First-principles data

rock-salt TiC by PBE → N(E) within ~0.2 eV of EF 0.150 states/eV per atom, polycrystalline shear modulus in the Voigt-Reuss-Hill approximation 179.4 GPa, aggregate Young's modulus Y (VRH) 435.6 GPa, elastic stiffness coefficient c11 519.5 GPa, elastic stiffness coefficient c12 121.4 GPa, elastic stiffness coefficient c44 167.3 GPa; vs observed: shear modulus = 182 GPa (cubic, 293 K, polycrystal average from single-crystal data), Young's modulus = 450 GPa (refractory fibre), C11 = 500 GPa (NaCl structure), C12 = 110 GPa (single crystal), C44 = 178.8 GPa
MnSi₁₂C₂ (No. 74) by PBE → formation enthalpy 0.33 eV per atom